Calculated properties

Formula; Case; Method; Remark; Reactive chemisorption energy, gas-phase reference (negative = exothermic) [eV]
ZnMe2 adsorbed on Si(100)-(2×1), with one H on each dimer atom; coverage 0.85 per nm², reacted: split into ZnCH3 (on Si) and CH3 (on Si), 1 Zn-C bond opened; r2SCAN+rVV10; "not checked against measurements; other products may be lower"; -0.60
tBuCOOH adsorbed on amorphous SiO2 with 4.1 Si-CH3 per nm²; coverage 0.69 per nm², reacted: C6H13O2 (with CH3 from the surface, on Si); RPBE-D3//r2SCAN+rVV10; "not checked against measurements; one small patch, and a learned potential made the glass; other products may be lower"; -0.69
HF on an a-Al2O3 slab with a surface density of 7.2 F per nm²; coverage 0.90 per nm², reacted: split into F (on Al) and H (on O), 1 F-H bond opened; RPBE-D3//r2SCAN+rVV10; "not checked against measurements; one small patch, and a learned potential made the glass; the surface is metastable, as it has a lower form; other products may be lower"; -1.34